First-principles data

Q: What does HISS+SOC give for the (11-20) surface of rhombohedral BaCu2In [R-3m, no. 166] (film thickness 6.7 Å)?
A: The D(E) averaged from about 0.2 eV below to about 0.2 eV above E_F is 0.653 states/eV per atom.

Task: estimate the HISS result for the (100) surface of CaYAgS3 [P21/m] (14.6 Å film).
Answer: E_vac − E_VBM 6.38 eV

Q: What does DFT-r2SCAN give for Pt incorporated on the Ni sublattice (site 1 of 3) in rhombohedral MnFe3Ni3 [R3m, no. 160] (8.33% Pt substitution)?
A: The a is 2.566 angstrom, the c lattice constant is 43.76 angstrom, the average nearest-neighbor distance at the 12-coordinate dopant site is 2.563 angstrom and the change in cell volume per atom is 1.759 %.

Q: What does DFT-HSE06 give for Sn substituting for Al in CaAl2B2O7 [R32] (1 in 8) (remark: doubtful)?
A: The calculated largest spacing between adjacent energy levels near the Fermi level is 2.320 eV.